Calculated properties

compound; symmetry; functional; formation energy [eV per atom]; experiment
BHfO5Rh; No. 9; r2SCAN; -2.46; -
Y2In3N5; R3m; r2SCAN; -0.62; -
F3Ga; No. 182; r2SCAN+U; -2.90; F3Ga (R-3c): formation enthalpy = -1163 kJ/mol (298 K)
As5LaW2; No. 11; r2SCAN+rVV10; -0.35; -